Simulation summary

RPBE//rev-vdW-DF2 run on the reaction cyclo[C(CHC)CHCCHCHCH]* → cyclo[C(CHC)CCCHCHCH]* + H* on Ru(0001) finished: reaction barrier measured from the adsorbed reactant = 0.48 eV
r2SCAN on r2SCAN+rVV10 geometries run on dehydrated a-SiO2 (strained, exposed Si sites, 1.4 free OH nm⁻²), surface Si atom (bonded to 4 O, and to O of the adsorbate; 1.5 Å below the adsorbate-free surface's top heavy atom) beside intact adsorbed butanal, 0.69 nm⁻² coverage (remark: one small patch, and a learned potential made the glass; the surface is metastable, as it has a lower form; at best metastable, as a reacted form is lower) finished: Bader atomic charge q(Si) in the electronic ground state = 3.23 e, Q_Bader of Si (final state, incl. core-hole charge) = 3.35 e
RPBE//rev-vdW-DF2 run on reaction Ti(CH3CH(CH3)O)4(g) + 3 AlH3(N(CH3)3)(g) → Al3Ti(s) + 3 N(CH3)3(g) + 4 CH3C(CH3)O(g) + 13/2 H2(g) (remark: this method missed its lab check, putting depositions too far uphill) finished: ZPE-uncorrected reaction energy (electronic energies only) = 3.78 eV, reaction Gibbs energy at 200 °C with all gaseous species at partial pressures of 1 bar = -3.32 eV, reaction Gibbs energy at 300 °C with all gaseous species at partial pressures of 1 bar = -4.61 eV, reaction Gibbs energy at 400 °C with all gaseous species at partial pressures of 1 bar = -5.91 eV
r²SCAN run on TaCoSi [Pnma], r2SCAN cell and atomic positions, with c > a > b finished: ρ₀λ product along a (constant mean free path approximation) = 75.7 ×10⁻¹⁶ Ω m², ρ₀λ product along b (constant mean free path approximation) = 40.8 ×10⁻¹⁶ Ω m², resistivity–mean free path product for transport along c, constant-λ approximation = 57.7 ×10⁻¹⁶ Ω m², resistivity-mean free path product ρλ in the constant-λ approximation (from the orientationally averaged conductivity) = 54.5 ×10⁻¹⁶ Ω m²
ωB97M-V/SMD//B3LYP-D4 with no outer waters run on the aqueous conversion of [TaO(C3H2O4)(OH)2(H2O)]⁻ (distorted octahedral, singlet, ligand bound by 2 carboxyl O) to [Ta(C3H2O4)(OH)4]⁻ (octahedral, singlet, ligand bound by 2 carboxyl O), balanced by liquid water; ligand, in any protonation state: malonate (remark: not checked against measurements) finished: standard Gibbs energy difference (products − reactants) at 25 °C = -4.6 kJ mol⁻¹
PBEsol on r2SCAN+rVV10 geometries run on La/Cl co-substituted rutile TiO2 (2 Ti-site La and 2 O-site Cl per 8 f.u.), lowest in energy of the arrangements tried, relaxed to σij = 0, P1 space group, indexed on the ideal rutile cell with a ≤ b (remark: not checked against measurements; the rutile cell is probably only metastable; the rutile cell is partly reconstructed) finished: mean Born effective charge Z*aa of Ti = 4.96 e, mean Ti BEC along b = 4.96 e, average dynamical effective charge of titanium in the c direction = 5.64 e, mean Born effective charge Z*aa of La = 4.55 e, mean La BEC along b = 4.55 e, average dynamical effective charge of lanthanum in the c direction = 4.90 e
DD-PBE0 run on O interstitial in amorphous Ga-Zn-O (Ga:Zn = 2:1), site where it relaxes to a peroxide ion in the 0 charge state, with one O coordinated to Ga at 2.04 and 2.21 Å and the other to Zn at 1.94 Å and Ga at 2.03 Å (remark: a learned potential made the glass; not checked against measurements, and a related check on crystals missed; a single hole may be bound too weakly; one site in one model) finished: (0/-) CTL below the CBM = 2.07 eV, (-/2-) CTL below the CBM = 2.55 eV, acceptor ionization energy (0/-) = 2.59 eV, (-/2-) CTL above the VBM = 2.11 eV
ωB97M-V/SMD//B3LYP-D4 run on W–O bond cleavage in WO2(OH)-OWO2OH (a cluster model of WO3) by H2SO4 in aqueous solution, microsolvated by 3 additional H2O, c(preassociated etchant) = 1 mol/L, entering ligand first adds to the metal center (remark: this method missed its lab check; a lower path may exist; the metal has fewer neighbors than in many solids, so may react far more easily than its film; the metal may hold too few waters; ωB97M-V's barriers on metals are below measured ones; forms with a further bridge, which can be much lower, were left out) finished: activation free energy at 25 °C (largest rise from the reactants or any earlier minimum) = 50.0 kJ mol⁻¹, log10(k_Eyring/s⁻¹) per bond at 25 °C with 1 mol/L pre-associated etchant = 4.0
PBEsol ΔSCF on r2SCAN+rVV10 geometries run on a-InGaZnO4 with OH coverage of 6.9 nm⁻², Ga atom (in CH4GaO; bonded to C and O, and to 2 O of the surface) of the adsorbed product of the step O-GaMe2* + H2O → O-GaMe(OH)* + CH4 (earlier: GaMe3 binds at O-H and loses Me as CH4), 0.86 nm⁻² coverage (remark: its lab check passed, but had no case like this; one small patch, and a learned potential made the glass; the surface is metastable, as it has a lower form; its calibration, in a metal, may not carry over; the product may have lower forms) finished: Ga 2p3/2 XPS binding energy referred to the vacuum level of the surface before adsorption and calibrated to a single measured peak = 1122.27 eV
transition-state theory on rev-vdW-DF2//r2SCAN+rVV10 run on amorphous TiO2 with 4.1×10¹⁴ OH/cm², MoCl5 adsorbed on a full inhibitor layer of bis(dimethylamino)dimethylsilane (bound by SiMe2(NMe2)2 + H* → SiC4H12N* + C2H7N; 2.0 per nm²), less one molecule per cell,, 1.46 nm² supercell (remark: not checked against measurements; one patch of a glass that a learned potential made; with estimated vibrations) finished: molecular desorption activation energy from the local Arrhenius slope at 400 °C = 1.26 eV, 250 °C rate constant for desorption as the intact molecule, as log10(k/s⁻¹) = 5.6, 400 °C rate constant for desorption as the intact molecule, as log10(k/s⁻¹) = 8.3, 550 °C rate constant for desorption as the intact molecule, as log10(k/s⁻¹) = 10.0
HSE06 on r2SCAN geometries run on amorphous In-Ga-Zn-O (In:Ga:Zn = 1:4:1), Ga atom (bonded to 5 O; to 4 O without the defect; 2.47 Å from the defect) at interstitial H (charge -1; as a hydroxyl; nearest metals Ga at 2.4 Å, Ga at 2.5 Å, In at 2.6 Å, Ga at 2.7 Å and In at 2.9 Å) (remark: such values missed their lab check; a learned potential made the glass; metals trap two of the electrons, and in HSE06 such forms are almost never as stable as charge +1; includes a lasting rearrangement of the glass) finished: ⁷¹Ga quadrupole coupling C_Q (eQV_zz/h) = -27.2 MHz
r2SCAN+rVV10 run on layered hexagonal (held flat) AlN with In on 8.33% of the cation sites, with the dopants filling whole columns along c, stress-free, Al44In4N48 cell finished: average AIM (Bader) charge of Al = 2.52 e, average AIM (Bader) charge of In = 1.68 e, average AIM (Bader) charge of N = -2.45 e
r2SCAN+rVV10 run on one K atom on suspended single-layer 1T-HfSe2 with a closest-spaced pair of V_Se, one per face, transition state for permeation through the layer (remark: the spin state depends on the k-mesh) finished: μ_K (Hirshfeld) = 0.01 μB, net magnetic moment (spin) = 1 μB
PBE0-D3(BJ)//ωB97X-D3(BJ) run on the gas-phase dissociative ionization e⁻ + RuO3F → RuO2F⁺ + O + 2 e⁻ (remark: not checked against measurements; the double hybrid and the other functionals disagree; a ground state's spin is unsure) finished: reaction threshold energy from thermochemistry at 0 K = 14.00 eV
HSE06-D3(BJ)//r2SCAN+rVV10 run on NiCl2 (10-14) with one NiCl2 unit added, reaction Ni* + 2 Cl* + 2 PMe3(g) → NiCl2(PMe3)2(g) at the added Ni atom (originally bonded to 4 Cl), 1.44 nm² surface cell (remark: not checked against measurements; another spin state is close in energy) finished: total reaction energy per atom removed = -1.55 eV
rev-vdW-DF2 run on MoAl5 [P6322] (remark: not checked against measurements) finished: harmonic ΔG of formation at 200 °C = -0.207 eV/atom, harmonic ΔG of formation at 300 °C = -0.202 eV/atom, harmonic ΔG of formation at 400 °C = -0.197 eV/atom
PBEsol (partly with r2SCAN force constants) + T-matrix and Boltzmann transport run on 4H-SiC [P63mc], Y on C's site, 4H polytype, quasi-cubic (k) C site, charge +2, 1 unpaired electron, Y relaxed off the site, no free-carrier scattering, averaged over directions (remark: the same calculation in r2SCAN missed its lab check on dopants that give free carriers; the defect's scattering is probably a little low; leaves out scattering by the defect's spin or reorientation; from a small supercell, whose images affect the defect strongly) finished: defect concentration at which κ_latt(300 K) is 10% below its defect-free value = 1.1e+18 per cm³, defect concentration at which κ_latt(300 K) is 50% below its defect-free value = 1.7e+19 per cm³
RPBE run on α-Co, substitutional Fe atom (remark: this method missed its lab check) finished: formation energy change ΔE_form for a -1.5% hydrostatic change in cell volume = 20 meV, formation energy change ΔE_form for a +1.5% hydrostatic change in cell volume = -20 meV, E_f(ε) − E_f(0) for biaxial strain ε = -2% in the (001) plane = 6 meV, E_f(ε) − E_f(0) for biaxial strain ε = +2% in the (001) plane = -9 meV, formation energy relative to the unstrained crystal at -1% strain under [100] uniaxial stress = 0 meV, formation energy relative to the unstrained crystal at +1% strain under [100] uniaxial stress = -2 meV
RPBE//r2SCAN+rVV10 run on single layer of MoS2 in which 11.5 S per nm² have been exchanged for O, reaction S(surface) + H2O(g) → O(surface) + H2S(g), 1.40 nm² surface cell (remark: not checked against measurements) finished: mean reaction energy between zero coverage and this coverage = 1.17 eV, mean energy of reaction for raising the coverage from 8.6 per nm² to this value = 1.40 eV
r²SCAN run on indium interstitial in amorphous Al2O3, average of the lowest-energy sites of the cells (remark: not checked against measurements; a learned potential made the glass) finished: (3+/+) CTL above the VBM = 1.76 eV, (+/0) CTL above the VBM = 3.66 eV
r²SCAN run on CaZn2 [P63/mmc] finished: lattice parameter along the a axis = 5.542 Å, c-axis length = 8.789 Å
r²SCAN run on Os [P63/mmc], W diffusing by the vacancy mechanism, on the Os sublattice, in a pair with one Os vacancy (remark: not checked against measurements) finished: barrier to migration parallel to the (001) plane = 3.26 eV, upper-bound activation energy for migration in three dimensions = 3.38 eV, highest saddle-point energy for solute jumps, relative to the most stable solute–vacancy pair = 2.47 eV, binding energy of the solute–vacancy pair (positive values mean binding) = 0.03 eV
HSE06+rVV10 on r2SCAN+rVV10 geometries run on Hf adatom on freestanding h-BN (monolayer) with a four-atom pore, made by removing one N and its three neighbours, with each of the 6 rim atoms capped by a single H (remark: the same calculation in r2SCAN+rVV10 missed its lab check; a lower state that displaces an atom of the sheet isn't counted) finished: Eb at the lowest-energy site, relative to the free atom (positive = bound) = 0.89 eV, energy of the most strongly bound site measured from the adatom state on the pristine sheet = -0.11 eV
PBE0-D3(BJ) run on gas-phase reaction InBr3 + NH3 → InBr2(NH2) + HBr (remark: not checked against measurements) finished: heat of reaction at 298 K (ΔH, negative if exothermic) = 112.5 kJ mol⁻¹, entropy change of the reaction at 298 K and 1 bar = 15 J/(mol K)